Formula & Case & Method & Remark & Result \\
\hline
pristine β-Ga2O3(010) & F atom (in F4Mo; bonded to Mo, and to Ga of the surface; F-Mo 2.15 Å, F-surface Ga 1.87 Å) of reacted MoF6 (split into F4Mo (on Ga and O) and 2 × F (on Ga)), coverage 0.73 per nm² & r2SCAN ΔSCF on r2SCAN+rVV10 geometries & not checked against measurements; the surface is metastable, as it has a lower form; other products may be lower & F 1s XPS chemical shift referenced to the F atom bonded to Mo in the free MoF6 molecule -1.79 eV; initial-state term of ΔEB(F 1s) relative to F attached to Mo in MoF6 gas -0.95 eV; electronic relaxation part of the fluorine 1s XPS shift, referenced to F attached to Mo in MoF6 vapour -0.84 eV \\
NH-terminated TiN(111) (1 ML of NH on the sites of the next N layer) & F atom (in ClF, which has no bond to the surface; bonded to Cl) of reacted ClF3 (split into ClF2 (on Ti) and F (on Ti)), coverage 1.08 per nm² & PBEsol ΔSCF on r2SCAN+rVV10 geometries & not checked against measurements; an idealized termination; other products may be lower; a charge-transfer final state, so the main line may lie higher & ΔEB(F 1s) + Φ(adsorbate-free surface), relative to the average over 3 F bonded to Cl in gaseous ClF3 -6.70 eV \\